Simulation summary

compound, space group, system, theory, ionization energy [eV]
ZnCd2PbSe4 (0 1 0) surface, "Cm, #8", 4.2 Å slab, N12, 5.22